DFT results

| Compound | Symmetry | Case | Theory | Result |
|---|---|---|---|---|
| Zr2TiV6Mn3 intermetallic | Immm, no. 71 | under uniaxial strain of -0.5% in the [001] direction | r2SCAN+rVV10 | density of states within about 0.4 eV of the Fermi level 0.981 states/eV per atom |
| In4AuIrCaSr | P1, no. 1 | - | r2SCAN | density of states within about 0.4 eV of the Fermi level 0.438 states/eV per atom |
| hafnium tungsten nitride HfW2N3 | P2_1/m, no. 11 | - | HSEsol | density of states within about 0.4 eV of the Fermi level 0.198 states/eV per atom |
| ReWCr10 intermetallic | P-1, no. 2 | (001) in-plane biaxial strain of +1% | HSE06 | density of states within about 0.4 eV of the Fermi level 0.492 states/eV per atom; energy relative to the unstrained cell 4.178 meV/atom; mean in-plane stress, positive in tension 5.466 GPa |
| Nb2ZrSi2C5 | P3m1, no. 156 | P3m1-type order, 30% pairs of dissimilar atoms | PBEsol | density of states within about 0.4 eV of the Fermi level 0.313 states/eV per atom; energy relative to the P3m1 order with 20% unlike pairs 22.34 meV/atom |
| Hf2SnV2Se10 | P-3m1 | - | HSE06 | density of states within about 0.4 eV of the Fermi level 0.193 states/eV per atom; spin polarisation near the Fermi level 88.70 %; largest spin moment on one atom 1.427 μB |
| Ru2Ir9Co intermetallic | P4/mmm, no. 123 | (001) in-plane biaxial strain of +2.4% | LDA | density of states within about 0.4 eV of the Fermi level 1.075 states/eV per atom; spin polarisation near the Fermi level -0.01 % |
| Au8Zn2Al intermetallic | C2/m, no. 12 | -3% (100) biaxial strain, out-of-plane dimension fixed | PBEsol | density of states within about 0.4 eV of the Fermi level 0.258 states/eV per atom; energy relative to the unstrained cell 34.07 meV/atom; mean in-plane stress, positive in tension -12.16 GPa |
| lanthanum iridium silicide LaIrSi | P2_13, no. 198 | under an applied pressure of 1 GPa | AM05 | density of states within about 0.4 eV of the Fermi level 0.406 states/eV per atom |
| tantalum chromium tungsten nitride Ta4CrW3N4 | I4mm, no. 107 | - | LDA | density of states within about 0.4 eV of the Fermi level 0.303 states/eV per atom |
| Nb6Fe7 | R-3m | at 4 GPa | PBEsol | density of states within about 0.4 eV of the Fermi level 1.196 states/eV per atom; spin polarisation near the Fermi level -7.38 %; largest spin moment on one atom 1.154 μB |
| cobalt palladium tin antimonide Co6Pd2Sn3Sb | Pmm2, no. 25 | - | r2SCAN | density of states within about 0.4 eV of the Fermi level 0.685 states/eV per atom; spin polarisation near the Fermi level -44.72 %; largest spin moment on one atom 1.583 μB |
| hafnium tin telluride Hf2Sn3Te10 | P-3m1, no. 164 | - | LDA | density of states within about 0.4 eV of the Fermi level 0.415 states/eV per atom |
| YPt5 | Cm | on the lattice of PuPt5 | rVV10 | density of states within about 0.4 eV of the Fermi level 0.841 states/eV per atom |
| ZrTiN2 | Cm | - | mBEEF | density of states within about 0.4 eV of the Fermi level 0.393 states/eV per atom |
| Mo6Ru7 intermetallic | R-3m, no. 166 | lattice parameters set to Mo6Co7 values | r2SCAN+rVV10 | density of states within about 0.4 eV of the Fermi level 0.867 states/eV per atom |
| chromium hafnium zirconium sulfide Cr2HfZr2S8 | C2/m, no. 12 | - | PBEsol+SOC | density of states within about 0.4 eV of the Fermi level 0.372 states/eV per atom; largest spin moment on one atom 2.669 μB; largest orbital moment on one atom, in size 0.015 μB |
| InY8Sb3Te4 | R-3m, no. 166 | - | GAM | density of states within about 0.4 eV of the Fermi level 0.387 states/eV per atom |
| V2Ru4ZnSi | P4/nmm | +3% biaxial strain in the (100) plane | PBEsol | density of states within about 0.4 eV of the Fermi level 0.382 states/eV per atom; energy relative to the unstrained cell 28.05 meV/atom; mean in-plane stress, positive in tension 11.17 GPa |
| InGa5AsBi5 | P3m1, no. 156 | - | PBEsol | density of states within about 0.4 eV of the Fermi level 0.109 states/eV per atom |
| vanadium tin oxide V2SnO6 | P-31m, no. 162 | FM state | LAK | density of states within about 0.4 eV of the Fermi level 0.412 states/eV per atom; spin polarisation near the Fermi level 99.90 %; largest spin moment on one atom 1.019 μB |
| WMoRu5Ir | Amm2 | - | HSE06 | density of states within about 0.4 eV of the Fermi level 0.631 states/eV per atom |
| YCoNi3Sn6 intermetallic | Cm, no. 8 | (001) in-plane biaxial strain of -2% | r2SCAN | density of states within about 0.4 eV of the Fermi level 0.524 states/eV per atom; energy relative to the unstrained cell 4.517 meV/atom; mean in-plane stress, positive in tension -1.883 GPa |
| Ba7Sb3N2 | I4/mmm | - | SG4 | density of states within about 0.4 eV of the Fermi level 0.534 states/eV per atom |